Simulation summary

Crystal  Space group  System  Theory  Result
GeAsTe2  P4/mmm, no. 123  C at an interstitial site  r2SCAN+rVV10  ΔV_rel(C_i) 65.4 Å³; change in total magnetic moment of the cell on adding one C atom 0.00 Bohr magnetons
TiWNi6  P4/mmm, no. 123  -  DFT-r2SCAN  shear modulus 105 GPa; tensile modulus 276 GPa
Ru2Be2Ga (1 0 0)  P4/mbm, no. 127  -  RPA, on RPBE's structures  ΔE_ads of CO at the RPA level -1.82 eV
La2Mn2Ge2N  C2/m, no. 12  -  DFT-r2SCAN  theoretical density 6.61 g/cm3; energy relative to the most stable decomposition products -5 meV per atom; cohesive energy Ec 4.75 eV atom⁻¹; N(EF) 0.23 per eV per atom
Ti3Fe  Immm  -  DFT-r2SCAN  shear modulus 66 GPa; tensile modulus 168 GPa
stannite-type Cu2CdSiTe4 (0 0 1)  -  -  HSE06, as a correction to r2SCAN+rVV10  IP (HSE06) 4.94 eV; EA (HSE06, most stable surface) 3.64 eV
Sr2GaTaO6  I4/m, no. 87  -  HSE06 with spin-orbit coupling where it matters, over all directions  me* 1.58 m₀
HfTiN (10-14)  P-3m1, no. 164  -  DFT-r2SCAN  WF 3.67 eV
Ti6ZnSb (1 0 0)  Pm-3, no. 200  -  DFT-r2SCAN  surface energy σ 1.69 J/m2
NbPtSi  Pnma, no. 62  -  DFT-r2SCAN  shear modulus 91 GPa; tensile modulus 241 GPa
TiVB4  Immm, no. 71  -  DFT-r2SCAN  area-averaged γ of the equilibrium crystal shape (ECS) 2.716 J/m2; Wulff shape flatness 1.07; degree of elongation of the equilibrium particle shape 1.01; sphericity Ψ of the equilibrium particle shape 0.90; energy of formation for a particle 5 nanometres in size -0.754 eV atom⁻¹
Y2Ge (10-10)  P-62m, no. 189  -  DFT-r2SCAN  r2SCAN E_ads(CH4, molecular) -0.24 eV